First-principles data

Calculations on Cu2MnI4 [Fmm2] with MACE-MPA-0+D3(BJ) (machine-learned potential) yield a shear modulus (Hill average) of 10.37 GPa, a Young's modulus (Hill average) of 26.99 GPa, a highest zone-centre vibration of the computed cell of 186.6 cm⁻¹, a Poisson's ratio (Hill average) of 0.301, a longitudinal speed of sound in a polycrystal of 2.598 km/s and a transverse speed of sound in a polycrystal of 1.386 km/s. With r2SCAN, we obtain for Si [P43212] a shear modulus (Hill average) of 69.33 GPa, a Young's modulus (Hill average) of 163.3 GPa, an elastic constant C11 of 214.4 GPa, an elastic constant C12 of 28.34 GPa and an elastic constant C13 of 39.40 GPa. When Si (Fd-3m) is measured, the shear modulus is 66.6 GPa (isotropic aggregate from single-crystal elastic constants) and the Young's modulus is 169 GPa (along cantilever length). With SevenNet-0 (machine-learned potential), we obtain for Be3HgZn3Te7 [R3m] a shear modulus (Hill average) of 14.63 GPa, a Young's modulus (Hill average) of 39.72 GPa, an elastic constant C11 of 68.69 GPa, an elastic constant C12 of 36.65 GPa, an elastic constant C13 of 32.01 GPa and an elastic constant C33 of 79.77 GPa. With r2SCAN+D3(BJ), we obtain for ScSeCl [Pmmn] a shear modulus (Hill average) of 19.88 GPa, a Young's modulus (Hill average) of 49.58 GPa and a Poisson's ratio (Hill average) of 0.247.